1. Ni2BiSb (P-6m2, no. 187): r2SCAN formation energy from the elements -0.1 eV/atom
2. Ti4Au5C3 (P-3m1): r2SCAN formation energy from the elements -0.6 eV/atom
3. Ni6Al2O9 (R-3, no. 148): HSE06 formation energy from the elements -1.9 eV/atom
4. Co8Se3S13 (R3, no. 146): r2SCAN formation energy from the elements -0.4 eV/atom
5. LiCd2InTe4 (I-4): HSE06+D3 formation energy from the elements -0.6 eV/atom
6. Sc2NSe (R-3m, no. 166): r2SCAN formation energy from the elements -1.9 eV/atom
7. Nb2WRe5N12 (Cm, no. 8): r2SCAN formation energy from the elements -0.3 eV/atom
8. CaMnCrO4 (Pc, no. 7): r²SCAN+U formation energy from the elements -2.6 eV/atom